Simulation summary

[HSE] ZnTh(BO3)2 (P-4n2): calculated direct gap Eg^dir = 5.91 eV